First-principles data

pristine Rh(111), surface Rh atom (bonded to 9 Rh, and to Ti and Br of the adsorbate; level with the adsorbate-free surface's top heavy atom; one of 4 alike) beside intact adsorbed TiBr4, θ = 1.01 nm⁻²; RPBE ΔSCF on r2SCAN+rVV10 geometries (remark: its lab check passed, but had no case like this; partly dissociated, with a bond stretched by over 18%); core-level Rh 3d5/2 binding energy (from the Fermi level, calibrated to one measured line): 307.18 eV; core-level Rh 3d5/2 binding-energy shift (relative to the substrate's own line): -0.04 eV